Computed values

the gas-phase reaction RuCp2 + SiCl(OSiH3)3 → RuCpCl + Si(OSiH3)3(cyclo[CHCHCHCHCH]) (second reactant: a molecular model of a chloride; surface modeled: silica) was studied in transition-state theory with Eckart tunneling on r2SCAN-D4//ωB97X-D3(BJ) (remark: not checked against measurements), where its log₁₀ of the rate coefficient in cm³ molecule⁻¹ s⁻¹ at 100 °C in the high-pressure limit equals -46.5, its log₁₀ of the rate coefficient in cm³ molecule⁻¹ s⁻¹ at 200 °C in the high-pressure limit equals -40.1, its log₁₀ of the rate coefficient in cm³ molecule⁻¹ s⁻¹ at 300 °C in the high-pressure limit equals -35.9 and its log₁₀ of the rate coefficient in cm³ molecule⁻¹ s⁻¹ at 400 °C in the high-pressure limit equals -32.8. the gas-phase reaction SiF(CH₃)₃ + HF → SiF₂(CH₃)₂ + CH₄ was studied in transition-state theory with Eckart tunneling on PBE0-D3(BJ)//ωB97X-D3(BJ) (remark: the same calculation in ωB97M-V missed its lab check on rates), where its log₁₀ of the rate coefficient in cm³ molecule⁻¹ s⁻¹ at 100 °C in the high-pressure limit equals -29.8, its log₁₀ of the rate coefficient in cm³ molecule⁻¹ s⁻¹ at 200 °C in the high-pressure limit equals -26.3, its log₁₀ of the rate coefficient in cm³ molecule⁻¹ s⁻¹ at 300 °C in the high-pressure limit equals -24.1 and its log₁₀ of the rate coefficient in cm³ molecule⁻¹ s⁻¹ at 400 °C in the high-pressure limit equals -22.4. Within transition-state theory with Eckart tunneling on CCSD(T)//ωB97X-D3(BJ), the gas-phase ligand exchange via proton transfer HfCl₄ + HN(CH₃)₂ → Hf(N(CH₃)₂)Cl₃ + HCl (remark: the same calculation in ωB97M-V missed its lab check on rates; its basis overbinds saddles with such heavy atoms, so the barrier is probably too low) is found to have a log₁₀ of the rate coefficient in cm³ molecule⁻¹ s⁻¹ at 100 °C in the high-pressure limit of -21.1, a log₁₀ of the rate coefficient in cm³ molecule⁻¹ s⁻¹ at 200 °C in the high-pressure limit of -19.5, a log₁₀ of the rate coefficient in cm³ molecule⁻¹ s⁻¹ at 300 °C in the high-pressure limit of -18.5 and a log₁₀ of the rate coefficient in cm³ molecule⁻¹ s⁻¹ at 400 °C in the high-pressure limit of -17.7. the ligand redistribution IrCl₃(g) + SiH₂I₂(g) → IrCl₂I(g) + SiH₂ClI(g) was studied in transition-state theory with Eckart tunneling on CCSD(T)//ωB97X-D3(BJ) (remark: not checked against measurements; overstated, as the saddle lies below the reactants; strong spin-orbit coupling is left out; its basis overbinds saddles with such heavy atoms, so the barrier is probably too low), where its log₁₀ of the rate coefficient in cm³ molecule⁻¹ s⁻¹ at 100 °C in the high-pressure limit equals -10.1, its log₁₀ of the rate coefficient in cm³ molecule⁻¹ s⁻¹ at 200 °C in the high-pressure limit equals -11.1, its log₁₀ of the rate coefficient in cm³ molecule⁻¹ s⁻¹ at 300 °C in the high-pressure limit equals -11.8 and its log₁₀ of the rate coefficient in cm³ molecule⁻¹ s⁻¹ at 400 °C in the high-pressure limit equals -12.4. Within transition-state theory with Eckart tunneling on ωB97M-V//ωB97X-D3(BJ), the gas-phase reaction TaBr₅ + CH₃SH → Ta(CH₃S)Br₄ + HBr (remark: this method missed its lab check on rates) is found to have a log₁₀ of the rate coefficient in cm³ molecule⁻¹ s⁻¹ at 100 °C in the high-pressure limit of -18.0, a log₁₀ of the rate coefficient in cm³ molecule⁻¹ s⁻¹ at 200 °C in the high-pressure limit of -17.3, a log₁₀ of the rate coefficient in cm³ molecule⁻¹ s⁻¹ at 300 °C in the high-pressure limit of -16.7 and a log₁₀ of the rate coefficient in cm³ molecule⁻¹ s⁻¹ at 400 °C in the high-pressure limit of -16.4. Within transition-state theory with Eckart tunneling on r2SCAN-D4//ωB97X-D3(BJ), the ligand redistribution BHCl₂(g) + SiH₄(g) → BH₂Cl(g) + SiH₃Cl(g) (remark: not checked against measurements) is found to have a log₁₀ of the rate coefficient in cm³ molecule⁻¹ s⁻¹ at 100 °C in the high-pressure limit of -24.5, a log₁₀ of the rate coefficient in cm³ molecule⁻¹ s⁻¹ at 200 °C in the high-pressure limit of -22.1, a log₁₀ of the rate coefficient in cm³ molecule⁻¹ s⁻¹ at 300 °C in the high-pressure limit of -20.5 and a log₁₀ of the rate coefficient in cm³ molecule⁻¹ s⁻¹ at 400 °C in the high-pressure limit of -19.3. Within transition-state theory with Eckart tunneling on ωB97M-V//ωB97X-D3(BJ), Sb(N(CH₃)₂)3 + NH₂ → Sb(CH₃NCH₂)(N(CH₃)₂)2 + NH₃ (gas-phase abstraction) is found to have a log₁₀ of the rate coefficient in cm³ molecule⁻¹ s⁻¹ at 100 °C in the high-pressure limit of -15.0, a log₁₀ of the rate coefficient in cm³ molecule⁻¹ s⁻¹ at 200 °C in the high-pressure limit of -14.6, a log₁₀ of the rate coefficient in cm³ molecule⁻¹ s⁻¹ at 300 °C in the high-pressure limit of -14.3 and a log₁₀ of the rate coefficient in cm³ molecule⁻¹ s⁻¹ at 400 °C in the high-pressure limit of -14.1. the ligand redistribution NbI₅(g) + SiCl₄(g) → NbClI₄(g) + SiCl₃I(g) was studied in transition-state theory with Eckart tunneling on PW6B95-D3(BJ)//ωB97X-D3(BJ) (remark: not checked against measurements), where its log₁₀ of the rate coefficient in cm³ molecule⁻¹ s⁻¹ at 100 °C in the high-pressure limit equals -27.3, its log₁₀ of the rate coefficient in cm³ molecule⁻¹ s⁻¹ at 200 °C in the high-pressure limit equals -24.8, its log₁₀ of the rate coefficient in cm³ molecule⁻¹ s⁻¹ at 300 °C in the high-pressure limit equals -23.2 and its log₁₀ of the rate coefficient in cm³ molecule⁻¹ s⁻¹ at 400 °C in the high-pressure limit equals -22.0. Within transition-state theory with Eckart tunneling on r2SCAN-D4//ωB97X-D3(BJ), the ligand redistribution In(CH₃)₃(g) + SiCl(CH₃)₃(g) → In(CH₃)₂Cl(g) + Si(CH₃)₄(g) (remark: not checked against measurements) is found to have a log₁₀ of the rate coefficient in cm³ molecule⁻¹ s⁻¹ at 100 °C in the high-pressure limit of -33.3, a log₁₀ of the rate coefficient in cm³ molecule⁻¹ s⁻¹ at 200 °C in the high-pressure limit of -29.6, a log₁₀ of the rate coefficient in cm³ molecule⁻¹ s⁻¹ at 300 °C in the high-pressure limit of -27.2 and a log₁₀ of the rate coefficient in cm³ molecule⁻¹ s⁻¹ at 400 °C in the high-pressure limit of -25.5. the ligand redistribution TiF₄(g) + GeH₄(g) → TiHF₃(g) + GeH₃F(g) was studied in transition-state theory with Eckart tunneling on ωB97M-V//ωB97X-D3(BJ) (remark: not checked against measurements), where its log₁₀ of the rate coefficient in cm³ molecule⁻¹ s⁻¹ at 100 °C in the high-pressure limit equals -31.9, its log₁₀ of the rate coefficient in cm³ molecule⁻¹ s⁻¹ at 200 °C in the high-pressure limit equals -27.8, its log₁₀ of the rate coefficient in cm³ molecule⁻¹ s⁻¹ at 300 °C in the high-pressure limit equals -25.0 and its log₁₀ of the rate coefficient in cm³ molecule⁻¹ s⁻¹ at 400 °C in the high-pressure limit equals -23.0. Within transition-state theory with Eckart tunneling on CCSD(T)//ωB97X-D3(BJ), the gas-phase protolysis MoO2F2 + CH3CH(CH3)OH → MoO2(CH3CH(CH3)O)F + HF (remark: the same calculation in ωB97M-V missed its lab check on rates; its basis overbinds saddles with such heavy atoms, so the barrier is probably too low) is found to have a log₁₀ of the rate coefficient in cm³ molecule⁻¹ s⁻¹ at 100 °C in the high-pressure limit of -14.5, a log₁₀ of the rate coefficient in cm³ molecule⁻¹ s⁻¹ at 200 °C in the high-pressure limit of -14.7, a log₁₀ of the rate coefficient in cm³ molecule⁻¹ s⁻¹ at 300 °C in the high-pressure limit of -14.8 and a log₁₀ of the rate coefficient in cm³ molecule⁻¹ s⁻¹ at 400 °C in the high-pressure limit of -14.9. Within transition-state theory with Eckart tunneling on PBE0-D3(BJ)//ωB97X-D3(BJ), the ligand redistribution Ti(CH₃)Cl₃(g) + Zn(C₂H₅)₂(g) → Ti(C₂H₅)(CH₃)Cl₂(g) + Zn(C₂H₅)Cl(g) (remark: not checked against measurements; part of the path wasn't followed, so the barrier may be higher; overstated, as the saddle lies below the reactants) is found to have a log₁₀ of the rate coefficient in cm³ molecule⁻¹ s⁻¹ at 100 °C in the high-pressure limit of -16.5, a log₁₀ of the rate coefficient in cm³ molecule⁻¹ s⁻¹ at 200 °C in the high-pressure limit of -16.4, a log₁₀ of the rate coefficient in cm³ molecule⁻¹ s⁻¹ at 300 °C in the high-pressure limit of -16.4 and a log₁₀ of the rate coefficient in cm³ molecule⁻¹ s⁻¹ at 400 °C in the high-pressure limit of -16.3. the gas-phase reaction CrO₂Cl₂ + CH₃OH → CrO₂(CH₃O)Cl + HCl was studied in transition-state theory with Eckart tunneling on PBE0-D3(BJ)//ωB97X-D3(BJ) (remark: the same calculation in ωB97M-V missed its lab check on rates), where its log₁₀ of the rate coefficient in cm³ molecule⁻¹ s⁻¹ at 100 °C in the high-pressure limit equals -21.8, its log₁₀ of the rate coefficient in cm³ molecule⁻¹ s⁻¹ at 200 °C in the high-pressure limit equals -20.2, its log₁₀ of the rate coefficient in cm³ molecule⁻¹ s⁻¹ at 300 °C in the high-pressure limit equals -19.2 and its log₁₀ of the rate coefficient in cm³ molecule⁻¹ s⁻¹ at 400 °C in the high-pressure limit equals -18.4. the ligand redistribution SnCl₂(g) + SiF₄(g) → SnClF(g) + SiClF₃(g) was studied in transition-state theory with Eckart tunneling on ωB97M-V//ωB97X-D3(BJ) (remark: not checked against measurements), where its log₁₀ of the rate coefficient in cm³ molecule⁻¹ s⁻¹ at 100 °C in the high-pressure limit equals -22.2, its log₁₀ of the rate coefficient in cm³ molecule⁻¹ s⁻¹ at 200 °C in the high-pressure limit equals -20.5, its log₁₀ of the rate coefficient in cm³ molecule⁻¹ s⁻¹ at 300 °C in the high-pressure limit equals -19.4 and its log₁₀ of the rate coefficient in cm³ molecule⁻¹ s⁻¹ at 400 °C in the high-pressure limit equals -18.6. the gas-phase reaction RuCl₄ + N₂H₄ → Ru(NH₂NH)Cl₃ + HCl was studied in transition-state theory with Eckart tunneling on r2SCAN-D4//ωB97X-D3(BJ) (remark: the same calculation in ωB97M-V missed its lab check on rates; in ωB97M-V at 300 °C it's limited by collisions, so only an upper bound; a ground state's spin is unsure; needs a change of spin, so may be far slower; overstated, as the saddle lies below the reactants), where its base-10 logarithm of the bimolecular rate constant in cm³ molecule⁻¹ s⁻¹ for the triplet path at 100 °C in the high-pressure limit equals -9.4, its base-10 logarithm of the bimolecular rate constant in cm³ molecule⁻¹ s⁻¹ for the triplet path at 200 °C in the high-pressure limit equals -9.3, its base-10 logarithm of the bimolecular rate constant in cm³ molecule⁻¹ s⁻¹ for the triplet path at 300 °C in the high-pressure limit equals -9.3 and its base-10 logarithm of the bimolecular rate constant in cm³ molecule⁻¹ s⁻¹ for the triplet path at 400 °C in the high-pressure limit equals -9.3. the gas-phase reaction Ta(CH₃O)₄(NH₂) + NH₃ → Ta(CH₃O)₃(NH₂)₂ + CH₃OH was studied in transition-state theory with Eckart tunneling on r2SCAN-D4//ωB97X-D3(BJ) (remark: the same calculation in ωB97M-V missed its lab check on rates), where its log₁₀ of the rate coefficient in cm³ molecule⁻¹ s⁻¹ at 100 °C in the high-pressure limit equals -16.6, its log₁₀ of the rate coefficient in cm³ molecule⁻¹ s⁻¹ at 200 °C in the high-pressure limit equals -15.9, its log₁₀ of the rate coefficient in cm³ molecule⁻¹ s⁻¹ at 300 °C in the high-pressure limit equals -15.6 and its log₁₀ of the rate coefficient in cm³ molecule⁻¹ s⁻¹ at 400 °C in the high-pressure limit equals -15.3. Within transition-state theory with Eckart tunneling on r2SCAN-D4//ωB97X-D3(BJ), the gas-phase insertion MoHCp(CO)3 + SiH2 → Mo(SiH3)Cp(CO)3 (remark: the same calculation in ωB97M-V missed its lab check on rates; a lower saddle may exist; one step's saddle wasn't found in DFT; overstated, as the saddle lies below the reactants; may be far slower at low pressure) is found to have a log₁₀ of the rate coefficient in cm³ molecule⁻¹ s⁻¹ at 100 °C in the high-pressure limit of -9.4, a log₁₀ of the rate coefficient in cm³ molecule⁻¹ s⁻¹ at 200 °C in the high-pressure limit of -9.3, a log₁₀ of the rate coefficient in cm³ molecule⁻¹ s⁻¹ at 300 °C in the high-pressure limit of -9.3 and a log₁₀ of the rate coefficient in cm³ molecule⁻¹ s⁻¹ at 400 °C in the high-pressure limit of -9.2. the gas-phase reaction Si(CH₃)₂(OCH₃)₂ + CH₃OH → Si(CH₃)(OCH₃)₃ + CH₄ was studied in transition-state theory with Eckart tunneling on PW6B95-D3(BJ)//ωB97X-D3(BJ) (remark: the same calculation in ωB97M-V missed its lab check on rates), where its log₁₀ of the rate coefficient in cm³ molecule⁻¹ s⁻¹ at 100 °C in the high-pressure limit equals -38.2, its log₁₀ of the rate coefficient in cm³ molecule⁻¹ s⁻¹ at 200 °C in the high-pressure limit equals -33.4, its log₁₀ of the rate coefficient in cm³ molecule⁻¹ s⁻¹ at 300 °C in the high-pressure limit equals -30.2 and its log₁₀ of the rate coefficient in cm³ molecule⁻¹ s⁻¹ at 400 °C in the high-pressure limit equals -27.9. Within transition-state theory with Eckart tunneling on r2SCAN-D4//ωB97X-D3(BJ), the gas-phase oxidative addition RhCl3 + HBr → RhHBrCl3 (remark: the same calculation in ωB97M-V missed its lab check on rates; a ground state's spin is unsure; needs a change of spin, so may be far slower; may be far slower at low pressure; a path in another spin may be far faster) is found to have a base-10 logarithm of the bimolecular rate constant in cm³ molecule⁻¹ s⁻¹ for the triplet path at 100 °C in the high-pressure limit of -16.7, a base-10 logarithm of the bimolecular rate constant in cm³ molecule⁻¹ s⁻¹ for the triplet path at 200 °C in the high-pressure limit of -15.8, a base-10 logarithm of the bimolecular rate constant in cm³ molecule⁻¹ s⁻¹ for the triplet path at 300 °C in the high-pressure limit of -15.1 and a base-10 logarithm of the bimolecular rate constant in cm³ molecule⁻¹ s⁻¹ for the triplet path at 400 °C in the high-pressure limit of -14.6. Within transition-state theory with Eckart tunneling on ωB97M-V//ωB97X-D3(BJ), the oxidative addition reaction IrCl(CO)₃ + CH₃OH → IrH(CH₃O)Cl(CO)₃ in the gas phase (remark: this method missed its lab check on rates; may be far slower at low pressure) is found to have a log₁₀ of the rate coefficient in cm³ molecule⁻¹ s⁻¹ at 100 °C in the high-pressure limit of -36.8, a log₁₀ of the rate coefficient in cm³ molecule⁻¹ s⁻¹ at 200 °C in the high-pressure limit of -32.1, a log₁₀ of the rate coefficient in cm³ molecule⁻¹ s⁻¹ at 300 °C in the high-pressure limit of -28.9 and a log₁₀ of the rate coefficient in cm³ molecule⁻¹ s⁻¹ at 400 °C in the high-pressure limit of -26.6. Within transition-state theory with Eckart tunneling on PBE0-D3(BJ)//ωB97X-D3(BJ), the gas-phase abstraction Al(CH₃CH(CH₃)O)(CH₃)₂ + CF₃ → Al(CH₃CH(CH₂)O)(CH₃)₂ + CHF₃ is found to have a log₁₀ of the rate coefficient in cm³ molecule⁻¹ s⁻¹ at 100 °C in the high-pressure limit of -17.7, a log₁₀ of the rate coefficient in cm³ molecule⁻¹ s⁻¹ at 200 °C in the high-pressure limit of -17.2, a log₁₀ of the rate coefficient in cm³ molecule⁻¹ s⁻¹ at 300 °C in the high-pressure limit of -16.9 and a log₁₀ of the rate coefficient in cm³ molecule⁻¹ s⁻¹ at 400 °C in the high-pressure limit of -16.6. Within transition-state theory with Eckart tunneling on ωB97M-V//ωB97X-D3(BJ), the gas-phase protolysis MoO2(NH2)Cl + NH3 → MoO2(NH2)2 + HCl (remark: this method missed its lab check on rates) is found to have a log₁₀ of the rate coefficient in cm³ molecule⁻¹ s⁻¹ at 100 °C in the high-pressure limit of -21.7, a log₁₀ of the rate coefficient in cm³ molecule⁻¹ s⁻¹ at 200 °C in the high-pressure limit of -19.9, a log₁₀ of the rate coefficient in cm³ molecule⁻¹ s⁻¹ at 300 °C in the high-pressure limit of -18.7 and a log₁₀ of the rate coefficient in cm³ molecule⁻¹ s⁻¹ at 400 °C in the high-pressure limit of -17.9. Within transition-state theory with Eckart tunneling on PW6B95-D3(BJ)//ωB97X-D3(BJ), the gas-phase reaction Si(CH₃)₄ + HI → SiI(CH₃)₃ + CH₄ (remark: the same calculation in ωB97M-V missed its lab check on rates) is found to have a log₁₀ of the rate coefficient in cm³ molecule⁻¹ s⁻¹ at 100 °C in the high-pressure limit of -31.2, a log₁₀ of the rate coefficient in cm³ molecule⁻¹ s⁻¹ at 200 °C in the high-pressure limit of -27.2, a log₁₀ of the rate coefficient in cm³ molecule⁻¹ s⁻¹ at 300 °C in the high-pressure limit of -24.7 and a log₁₀ of the rate coefficient in cm³ molecule⁻¹ s⁻¹ at 400 °C in the high-pressure limit of -22.9. the gas-phase reaction BH₂Br + H₂ → BH₃ + HBr was studied in transition-state theory with Eckart tunneling on PBE0-D3(BJ)//ωB97X-D3(BJ) (remark: the same calculation in ωB97M-V missed its lab check on rates), where its log₁₀ of the rate coefficient in cm³ molecule⁻¹ s⁻¹ at 100 °C in the high-pressure limit equals -22.5, its log₁₀ of the rate coefficient in cm³ molecule⁻¹ s⁻¹ at 200 °C in the high-pressure limit equals -20.2, its log₁₀ of the rate coefficient in cm³ molecule⁻¹ s⁻¹ at 300 °C in the high-pressure limit equals -18.7 and its log₁₀ of the rate coefficient in cm³ molecule⁻¹ s⁻¹ at 400 °C in the high-pressure limit equals -17.7. Within transition-state theory with Eckart tunneling on ωB97M-V//ωB97X-D3(BJ), the gas-phase insertion pathway from NbF₅ + GeH₂ to Nb(GeH₂F)F₄ (remark: this method missed its lab check on rates; in ωB97M-V at 300 °C it's limited by collisions, so only an upper bound; overstated, as the saddle lies below the reactants; may be far slower at low pressure) is found to have a log₁₀ of the rate coefficient in cm³ molecule⁻¹ s⁻¹ at 100 °C in the high-pressure limit of -9.5, a log₁₀ of the rate coefficient in cm³ molecule⁻¹ s⁻¹ at 200 °C in the high-pressure limit of -9.5, a log₁₀ of the rate coefficient in cm³ molecule⁻¹ s⁻¹ at 300 °C in the high-pressure limit of -9.5 and a log₁₀ of the rate coefficient in cm³ molecule⁻¹ s⁻¹ at 400 °C in the high-pressure limit of -9.6. Within transition-state theory with Eckart tunneling on ωB97M-V//ωB97X-D3(BJ), the gas-phase ligand exchange SnCl4 + BBr3 → SnBrCl3 + BBr2Cl (remark: not checked against measurements; part of the path wasn't followed, so the barrier may be higher) is found to have a log₁₀ of the rate coefficient in cm³ molecule⁻¹ s⁻¹ at 100 °C in the high-pressure limit of -21.7, a log₁₀ of the rate coefficient in cm³ molecule⁻¹ s⁻¹ at 200 °C in the high-pressure limit of -20.3, a log₁₀ of the rate coefficient in cm³ molecule⁻¹ s⁻¹ at 300 °C in the high-pressure limit of -19.3 and a log₁₀ of the rate coefficient in cm³ molecule⁻¹ s⁻¹ at 400 °C in the high-pressure limit of -18.6. the ligand redistribution Rh(CH₂CHCH₂)₃(g) + GeH₄(g) → RhH(CH₂CHCH₂)₂(g) + GeH₃CH₂CHCH₂(g) was studied in transition-state theory with Eckart tunneling on PBE0-D3(BJ)//ωB97X-D3(BJ) (remark: not checked against measurements; part of the path wasn't followed, so the barrier may be higher), where its log₁₀ of the rate coefficient in cm³ molecule⁻¹ s⁻¹ at 100 °C in the high-pressure limit equals -25.8, its log₁₀ of the rate coefficient in cm³ molecule⁻¹ s⁻¹ at 200 °C in the high-pressure limit equals -23.3, its log₁₀ of the rate coefficient in cm³ molecule⁻¹ s⁻¹ at 300 °C in the high-pressure limit equals -21.6 and its log₁₀ of the rate coefficient in cm³ molecule⁻¹ s⁻¹ at 400 °C in the high-pressure limit equals -20.4. Within transition-state theory with Eckart tunneling on PBE0-D3(BJ)//ωB97X-D3(BJ), the gas-phase protolysis V(N(CH3)2)4 + HCOOH → V(N(CH3)2)3(HCOO) + HN(CH3)2 (remark: the same calculation in ωB97M-V missed its lab check on rates; overstated, as the saddle lies below the reactants) is found to have a log₁₀ of the rate coefficient in cm³ molecule⁻¹ s⁻¹ at 100 °C in the high-pressure limit of -11.5, a log₁₀ of the rate coefficient in cm³ molecule⁻¹ s⁻¹ at 200 °C in the high-pressure limit of -12.3, a log₁₀ of the rate coefficient in cm³ molecule⁻¹ s⁻¹ at 300 °C in the high-pressure limit of -12.8 and a log₁₀ of the rate coefficient in cm³ molecule⁻¹ s⁻¹ at 400 °C in the high-pressure limit of -13.1. the gas-phase reaction MoCp2 + Si(OOH)(OSiH3)3 → MoH(OOSi(OSiH3)3)Cp2 (second reactant: a molecular model of a hydroperoxide; surface modeled: silica) was studied in transition-state theory with Eckart tunneling on PW6B95-D3(BJ)//ωB97X-D3(BJ) (remark: not checked against measurements; needs a change of spin, so may be far slower; another path, which needs no crossing of spins, may set the rate), where its log10(k_∞/cm³ molecule⁻¹ s⁻¹) at 100 °C on the singlet surface equals -18.3, its log10(k_∞/cm³ molecule⁻¹ s⁻¹) at 200 °C on the singlet surface equals -18.1, its log10(k_∞/cm³ molecule⁻¹ s⁻¹) at 300 °C on the singlet surface equals -18.0 and its log10(k_∞/cm³ molecule⁻¹ s⁻¹) at 400 °C on the singlet surface equals -17.9. the gas-phase reaction of the precursor Rh(C₂H₄)₂(acac) with the co-reactant HI, giving RhH(C₂H₄)₂(acac)I by oxidative addition (acac: acetylacetonate) was studied in transition-state theory with Eckart tunneling on PBE0-D3(BJ)//ωB97X-D3(BJ) (remark: the same calculation in ωB97M-V missed its lab check on rates; part of the path wasn't followed, so the barrier may be higher; may be far slower at low pressure), where its log₁₀ of the rate coefficient in cm³ molecule⁻¹ s⁻¹ at 100 °C in the high-pressure limit equals -14.1, its log₁₀ of the rate coefficient in cm³ molecule⁻¹ s⁻¹ at 200 °C in the high-pressure limit equals -14.0, its log₁₀ of the rate coefficient in cm³ molecule⁻¹ s⁻¹ at 300 °C in the high-pressure limit equals -14.0 and its log₁₀ of the rate coefficient in cm³ molecule⁻¹ s⁻¹ at 400 °C in the high-pressure limit equals -13.9. Within transition-state theory with Eckart tunneling on PBE0-D3(BJ)//ωB97X-D3(BJ), the gas-phase abstraction Sc(Me-amd)3 + H → Sc(CH3NC(CH2)NCH3)(Me-amd)2 + H2 (Me-amd: N,N'-dimethylacetamidinate) (remark: not checked against measurements) is found to have a log₁₀ of the rate coefficient in cm³ molecule⁻¹ s⁻¹ at 100 °C in the high-pressure limit of -13.3, a log₁₀ of the rate coefficient in cm³ molecule⁻¹ s⁻¹ at 200 °C in the high-pressure limit of -12.8, a log₁₀ of the rate coefficient in cm³ molecule⁻¹ s⁻¹ at 300 °C in the high-pressure limit of -12.4 and a log₁₀ of the rate coefficient in cm³ molecule⁻¹ s⁻¹ at 400 °C in the high-pressure limit of -12.1. the gas-phase abstraction WO2Cl2 + SiCl3 → WO2Cl + SiCl4 was studied in transition-state theory with Eckart tunneling on CCSD(T)//ωB97X-D3(BJ) (remark: not checked against measurements; strong spin-orbit coupling is left out; its basis overbinds saddles with such heavy atoms, so the barrier is probably too low), where its log₁₀ of the rate coefficient in cm³ molecule⁻¹ s⁻¹ at 100 °C in the high-pressure limit equals -18.4, its log₁₀ of the rate coefficient in cm³ molecule⁻¹ s⁻¹ at 200 °C in the high-pressure limit equals -17.8, its log₁₀ of the rate coefficient in cm³ molecule⁻¹ s⁻¹ at 300 °C in the high-pressure limit equals -17.3 and its log₁₀ of the rate coefficient in cm³ molecule⁻¹ s⁻¹ at 400 °C in the high-pressure limit equals -17.0.